With r2SCAN, we obtain for Pd5ZnAs [P4/mmm] a mean Bader basin volume (Pd) of 16.4 Å³, a mean Bader basin volume (Zn) of 11.6 Å³ and a mean Bader basin volume (As) of 14.0 Å³.
Calculations on AlNaSe2 [C2/c, #15] with r2SCAN yield a mean Bader basin volume (Na) of 10.5 Å³, a mean Bader basin volume (Al) of 6.1 Å³ and a mean Bader basin volume (Se) of 41.7 Å³.
Calculations on Nd3Ba3NaSi6O20 [Ama2, #40] with r2SCAN yield a mean Bader basin volume (Na) of 9.8 Å³, a mean Bader basin volume (Ba) of 25.0 Å³, a mean Bader basin volume (Nd) of 16.5 Å³, a mean Bader basin volume (Si) of 2.8 Å³ and a mean Bader basin volume (O) of 17.1 Å³.
With r2SCAN, we obtain for Ga6Cu [Cmcm, #63] a mean Bader basin volume (Cu) of 14.6 Å³ and a mean Bader basin volume (Ga) of 17.5 Å³.
Calculations on Ti2Co3Si2 [R3m] with r2SCAN yield a mean Bader basin volume (Ti) of 9.2 Å³, a mean Bader basin volume (Co) of 13.1 Å³ and a mean Bader basin volume (Si) of 15.1 Å³.
With r²SCAN+U, we obtain for Mn3(AsO4)2 [P21/c] a mean Bader basin volume (Mn) of 11.1 Å³, a mean Bader basin volume (As) of 7.6 Å³ and a mean Bader basin volume (O) of 15.2 Å³.
Calculations on SnSc7S5 [Cmcm, #63] with r2SCAN yield a mean Bader basin volume (Sc) of 12.2 Å³, a mean Bader basin volume (Sn) of 39.0 Å³ and a mean Bader basin volume (S) of 24.8 Å³.
With r²SCAN+U, we obtain for NiTa2O6 [P321] a mean Bader basin volume (Ni) of 8.5 Å³, a mean Bader basin volume (Ta) of 9.1 Å³ and a mean Bader basin volume (O) of 12.0 Å³.
Calculations on Sr4Ta3VO12 [Im-3m] with r²SCAN+U yield a mean Bader basin volume (Sr) of 16.4 Å³, a mean Bader basin volume (Ta) of 9.2 Å³, a mean Bader basin volume (V) of 8.7 Å³ and a mean Bader basin volume (O) of 13.1 Å³.
Calculations on GaMnPd2 [I4/mmm, #139] with r2SCAN yield a mean Bader basin volume (Pd) of 17.5 Å³, a mean Bader basin volume (Mn) of 10.8 Å³ and a mean Bader basin volume (Ga) of 12.7 Å³.
With r²SCAN+rVV10, we obtain for NbKOBr4 [C2, #5] a mean Bader basin volume (K) of 20.6 Å³, a mean Bader basin volume (Nb) of 11.3 Å³, a mean Bader basin volume (O) of 15.1 Å³ and a mean Bader basin volume (Br) of 35.7 Å³.
With r2SCAN, we obtain for Ba2Ag3Au4In [P-4m2] a mean Bader basin volume (Ba) of 27.3 Å³, a mean Bader basin volume (Ag) of 21.7 Å³, a mean Bader basin volume (Au) of 27.5 Å³ and a mean Bader basin volume (In) of 23.1 Å³.
With r²SCAN+U, we obtain for MnKHP3O10 [P-1, #2] a mean Bader basin volume (K) of 21.6 Å³, a mean Bader basin volume (Mn) of 7.8 Å³, a mean Bader basin volume (H) of 1.1 Å³, a mean Bader basin volume (P) of 2.9 Å³ and a mean Bader basin volume (O) of 16.5 Å³.
Calculations on Ir2RhSc3 [P-3m1, #164] with r2SCAN yield a mean Bader basin volume (Sc) of 9.6 Å³, a mean Bader basin volume (Rh) of 21.4 Å³ and a mean Bader basin volume (Ir) of 24.6 Å³.
Calculations on Pt3Ba2SbO12 [R-3m, #166] with r2SCAN yield a mean Bader basin volume (Ba) of 27.1 Å³, a mean Bader basin volume (Pt) of 11.8 Å³, a mean Bader basin volume (Sb) of 9.1 Å³ and a mean Bader basin volume (O) of 12.8 Å³.
With r²SCAN+rVV10, we obtain for AuSb3S [P21/m, #11] a mean Bader basin volume (Au) of 24.3 Å³, a mean Bader basin volume (Sb) of 25.4 Å³ and a mean Bader basin volume (S) of 24.5 Å³.